Simulation summary

Task: estimate the r2SCAN meta-GGA result for Fe_Hf in ordered Hf0.5Zr0.5O2 (space group Pc) (total magnetic moment 4 μB for q = +2 and 5 μB for q = +1, metastable configuration at q = +1) (remark: the same atoms are lower as another defect; a lower electronic state was found; the host also self-traps holes; such energies were too low in their lab check).
Answer: vertical hole photoionization energy of the defect in charge state +2 1.67 eV

Q: What does DFT-LDA give for Hf0.5Zr0.5O2:(Ca,Ta) in the polar Pca2₁ phase, on 3.12% and 6.25% of cation sites respectively (cell and ions relaxed to zero stress, single Zr15Hf14Ta2CaO64 SQS cell) (remark: not checked against measurements)?
A: The calculated bandgap (counting any defect levels) is 3.6 eV.

Q: What does RPBE//r2SCAN+rVV10 give for the etch step (*O)3SiF + H2O(g) → (*O)2SiF(OH) + *OH (H2O breaking the Si-O back bond) on a-SiO2 with a surface fluorine concentration of 4.1 at./nm² (site: Si, initial bonds: F 1.56 Å, O 1.61 Å, O 1.62 Å, O 1.64 Å, bond broken: 1.62 Å, cell area: 1.45 nm²) (remark: r2SCAN+rVV10 missed its lab check on barriers; one patch of a glass that a learned potential made; one site of one small amorphous model; the surface is metastable, as it has a lower form)?
A: The activation energy from the adsorbed state is 0.95 eV, the transition-state energy relative to the separated reactants is 1.20 eV, the reverse barrier height is 2.05 eV and the overall barrier height (largest energy of any state relative to any preceding state) is 1.20 eV.

Task: estimate the ωB97M-V/SMD//B3LYP-D4 result for the second transition state in the aqueous oxidation of the Si-H bond of SiH(GeH3)(OH)-H (a cluster model of SiGe) by HO2⁻ (3 further explicit waters, etchant at 1 mol/L, multistep oxidation; at this point: H-O forms, Si-H breaks, O-O breaks and H transfer) (remark: probably too high, as this functional overestimates saddles with a long O-O bond).
Answer: WBI of the Si–H bond to the leaving group 0.54, central Si atomic charge (IAO) 1.05 e and intrinsic atomic orbital (IAO) charge of the departing hydrogen -0.17 e

Q: What does r2SCAN on HSE06 geometries give for Si on Hf's site next to Sn on Hf's site in monoclinic HfO2 (space group P21/c) (charge -1, spin 1/2, about C1 symmetry, nucleus: O with 2 Hf at 2.01 to 2.11 Å and 1 Sn at 2.07 Å, 2.07 Å from the atom with the most spin) (remark: this charge is never the stable one; in a test radical the isotropic part was over 25% off the all-electron value)?
A: The ¹⁷O Fermi contact term is -54.0 MHz and the anisotropic ¹⁷O hyperfine coupling constant b (A∥ = a + 2b) is -9.74 MHz.

Task: estimate the G0W0@ωB97X-D3(BJ)//ωB97X-D3(BJ) result for gaseous Al(acac)2 (name: bis(acetylacetonato)aluminium) (remark: not checked against measurements).
Answer: electron binding energy of occupied level 43, numbered downward from the highest with degenerate levels taken together 29.9 eV, electron binding energy of occupied level 44, numbered downward from the highest with degenerate levels taken together 30.3 eV and electron binding energy of occupied level 45, numbered downward from the highest with degenerate levels taken together 32.8 eV

Task: estimate the rev-vdW-DF2 result for an ordered monolayer of the alcohol C10H5F17O (R-OH → RO* + H*, R = 1H,1H,2H,2H-perfluorodecyl, H* on a surface anion) on alpha-phase Al2O3 with a clean exposed (1-102) plane (Γ = 3.08 molecules nm⁻², 3/cell) (remark: this kind of calculation missed its lab check).
Answer: film thickness from the topmost atom of the uncoated substrate to the topmost atom of the monolayer, ignoring hydrogen 11.9 Å

Q: What does HSE06 ΔSCF on r2SCAN+rVV10 geometries give for an F atom (bonded to C; F-C 1.37 Å) of intact adsorbed hexafluorobutadiene on bare MgO(100) (coverage 0.71 per nm²) (remark: its lab check passed, but had no case like this; at best metastable, as a reacted form is lower)?
A: The F 1s core-level binding energy (CLBE, from the surface's pre-adsorption vacuum level, aligned to one measured peak) is 690.92 eV.